First-principles data

Compound; Space group; Method; Remark; Highest-frequency Γ mode without LO–TO splitting [cm-1]
trigonal HgSnS; P3m1, no. 156; DFT (PBEsol); "doubtful: it relaxed to a cell whose proportions differ from the given one's by over 8%; without LO-TO splitting"; 171